DFT results

Q: What does PBEsol give for a neutral O vacancy (next to 3 Sc and 1 Zn) in ScZnAlO4 [R3m] (under -3% of biaxial strain in the (0001) plane (on the ordered crystal's own axes), 28-atom cell)?
A: The average displacement of first-nearest-neighbor atoms away from the defect site is -0.084 angstrom and the maximum change in position of a host atom is 0.396 angstrom.

Task: estimate the HSE06 result for a two-dimensional (2D) nanosheet of HfSTe.
Answer: ionization potential 4.85 eV

Task: estimate the PBEsol result for a PtAu(110) slab [No. 123] (8.0 Å thick film) (remark: doubtful: it includes the strain energy of another functional's geometry).
Answer: γ_surf 1.71 J m⁻²

Q: What does PBEsol give for a sheet of TaWS4?
A: The workfunction is 5.87 eV.

Task: estimate the PBEsol result for a ST12 germanium(001) slab (5.3-Å-thick slab passivated with hydrogen).
Answer: nucleus-to-nucleus film thickness excluding hydrogen atoms 3.867 angstrom and smallest separation between two non-hydrogen atoms 2.419 angstrom

Task: estimate the PBEsol+U result for the (10-10) surface of RbFeMo2O8 [P-3m1] (4.9 Å film).
Answer: maximum site-projected spin moment 3.089 μB

Task: estimate the SevenNet-l3i5+D3(BJ) (machine-learned potential) result for a LaSiGeTaO₈(100) slab [No. 119] (3.5 Å thick film).
Answer: γ_surf 1.02 J m⁻²

Q: What does PBEsol give for the Cu_{Al}× defect in Cu₂AlSn [No. 187] (32 atoms per supercell)?
A: The near-Fermi-level density of states (DOS, window half-width ≈ 0.4 eV) is 0.363 states/eV per atom.